First-principles data

Within DFT (PBEsol), Y₂Rh₂Sb [Immm, #71] is found to have an electron-phonon resistivity at 300 K of 32.3 micro-ohm cm.
Within r2SCAN meta-GGA, TiTaInC [P6̄m2, #187] is found to have an electron-phonon resistivity at 300 K of 27.1 micro-ohm cm.